We ran MACE-MPA-0 (machine-learned potential) on O₈Si₂SnZr (#119) and found that its volume is 11.2 Å³/atom.